First-principles data

## Mo$_{2}$Si in I4/mcm, cell parameters taken from Ta$_{2}$Si
GGA-PBEsol results
lowest q = 0 optical phonon frequency ν$_{opt}$ (minus sign if imaginary): 100.9 cm^-1